DFT results

Calculations on CaTaNO2 (I4/mcm) with GGA-PBEsol yield a harmonic average of the effective mass of holes over crystal directions of 0.402 m_0, a G_VRH of 125.7 GPa, a Hill-averaged Young's modulus of 310.7 GPa, an elastic constant C11 of 304.4 GPa, an elastic constant C12 of 124.8 GPa and an elastic constant C13 of 104.4 GPa.
With r²SCAN, we obtain for Na2 Sc1 Te4 Y1 (P2/m) a harmonic average of the effective mass of holes over crystal directions of 0.337 m_0 and a largest normal-mode wavenumber at the simulation cell's Brillouin-zone center of 225.8 cm-1.
Calculations on Br4 In1 Na2 Tl1 (P2/m) with GGA-PBEsol yield a harmonic average of the effective mass of holes over crystal directions of 0.774 m_0, a G_VRH of 8.59 GPa, a Hill-averaged Young's modulus of 22.62 GPa, an isotropic Poisson ratio (VRH) of 0.317 and an isotropic aggregate VP of 2.619 km s⁻¹.
With r2SCAN+rVV10, we obtain for Ag1 Al1 Mn1 Te3 (Cm) (remark: not the ground state; doubtful) a harmonic average of the effective mass of holes over crystal directions of 0.283 m_0.
With r2SCAN+D4, we obtain for Ag1 Au1 Lu2 S6 Sr2 (Amm2) a harmonic average of the effective mass of holes over crystal directions of 0.656 m_0.
With SCAN+rVV10, we obtain for Li1 N1 O1 Si1 (R3m) (remark: doubtful) a harmonic average of the effective mass of holes over crystal directions of 1.815 m_0.
With r²SCAN, we obtain for F6 Ni1 W1 (R-3) (remark: doubtful) a harmonic average of the effective mass of holes over crystal directions of 2.870 m_0.
Calculations on Ag1 Al1 Cu1 S4 Sc1 (I-4) with r²SCAN yield a harmonic average of the effective mass of holes over crystal directions of 1.501 m_0, a largest normal-mode wavenumber at the simulation cell's Brillouin-zone center of 419.2 cm-1 and an enthalpy of mixing ΔH_mix from the I-42m end members AgCuAl₂S₄ and AgCuSc₂S₄ of -5.880 meV per atom.
With GGA-PBEsol, we obtain for Br4 Cl2 Cs1 Li1 Sn1 (C2) (remark: doubtful) a harmonic average of the effective mass of holes over crystal directions of 3.361 m_0.
Calculations on Ag2 Si1 Te4 Zn1 (I-42m) with MN15-L yield a harmonic average of the effective mass of holes over crystal directions of 0.223 m_0.
Calculations on Pb3GeSn2S2Se4 (Amm2) with r²SCAN (remark: doubtful: the gap is so narrow that the bands may be inverted) yield a harmonic average of the effective mass of holes over crystal directions of 0.145 m_0.
Calculations on BaSrHgP2 (Cmc21) with mBEEF yield a harmonic average of the effective mass of holes over crystal directions of 0.334 m_0.
With GGA-PBEsol, we obtain for Ba1 Mg1 Te2 (Cmcm) a harmonic average of the effective mass of holes over crystal directions of 0.421 m_0.
With GGA-PBEsol, we obtain for Cd1 Mg1 O6 Pt2 (R3) a harmonic average of the effective mass of holes over crystal directions of 1.944 m_0, a G_VRH of 73.63 GPa, a Hill-averaged Young's modulus of 195.4 GPa, an elastic constant C11 of 322.1 GPa and an elastic constant C12 of 169.4 GPa.
Calculations on Ag1 Na1 S4 Sn1 Zn1 (I-4) with LDA (remark: doubtful) yield a harmonic average of the effective mass of holes over crystal directions of 0.456 m_0.
With TASK, we obtain for La1 Rb2 Te4 Y1 (P2/m) a harmonic average of the effective mass of holes over crystal directions of 0.525 m_0.
With GGA-PBEsol, we obtain for B4 Ga2 N3 P3 (C222) (remark: doubtful: the gap is so narrow that the bands may be inverted) a harmonic average of the effective mass of holes over crystal directions of 0.445 m_0.
With TASK, we obtain for copper cadmium germanium sulfide (Cu₂CdGeS₄) (I-42m) a harmonic average of the effective mass of holes over crystal directions of 0.529 m_0.
Calculations on Al1 P1 Se4 (I-4) with GGA-PBEsol (remark: doubtful) yield a harmonic average of the effective mass of holes over crystal directions of 0.693 m_0.
With r2SCAN+SOC, we obtain for Cd1 Li1 Na1 Sn1 Te4 (I-4) a harmonic average of the effective mass of holes over crystal directions of 0.381 m_0.
Calculations on Ba2 Pb1 S1 Se3 Sn1 (Pm) with optPBE-vdW (remark: doubtful) yield a harmonic average of the effective mass of holes over crystal directions of 0.449 m_0.
With HSE06, we obtain for BaPb2S3 (Immm) (remark: doubtful) a harmonic average of the effective mass of holes over crystal directions of 0.296 m_0.
Calculations on Ca2 Hg1 S4 Zn1 (R3m) with GGA-PBEsol yield a harmonic average of the effective mass of holes over crystal directions of 0.374 m_0.
Calculations on Al1 Ga2 N1 P2 (I-4m2) with PBEsol+D3(BJ) yield a harmonic average of the effective mass of holes over crystal directions of 0.261 m_0.
With r²SCAN, we obtain for CsBrCl2 (P63/mmc) (remark: doubtful) a harmonic average of the effective mass of holes over crystal directions of 2.337 m_0.
With r2SCAN+D3(BJ), we obtain for scandium(III) telluride (Sc₂Te₃) (R-3c) a harmonic average of the effective mass of holes over crystal directions of 0.178 m_0.
Calculations on Cd1 Mg1 Te4 Zn2 (Pm) with GGA-PBEsol yield a harmonic average of the effective mass of holes over crystal directions of 0.233 m_0, a G_VRH of 17.01 GPa, a Hill-averaged Young's modulus of 45.11 GPa, a largest normal-mode wavenumber at the simulation cell's Brillouin-zone center of 265.2 cm-1, an enthalpy of mixing ΔH_mix from the Amm2 end members MgZn₃Te₄ and MgCd₃Te₄ of 8.786 meV per atom and an isotropic Poisson ratio (VRH) of 0.326.
With mTASK, we obtain for H3 I1 Rb4 (Pm-3m) a harmonic average of the effective mass of holes over crystal directions of 3.669 m_0.
Calculations on Ag2 Cl3 Na1 (I4/mmm) with MS0 yield a harmonic average of the effective mass of holes over crystal directions of 0.773 m_0.
Calculations on Cd2Sn2S3Se (Cm) with r²SCAN (remark: doubtful) yield a harmonic average of the effective mass of holes over crystal directions of 0.773 m_0.
Calculations on S1 Sc1 Se3 Tl1 Zn1 (P1) with GGA-PBEsol yield a harmonic average of the effective mass of holes over crystal directions of 0.500 m_0, a G_VRH of 11.29 GPa, a Hill-averaged Young's modulus of 29.79 GPa, an isotropic Poisson ratio (VRH) of 0.319 and an isotropic aggregate VP of 2.832 km s⁻¹.
Calculations on S1 Se2 Te1 Zn4 (Pmm2) with mBEEF (remark: doubtful) yield a harmonic average of the effective mass of holes over crystal directions of 0.331 m_0.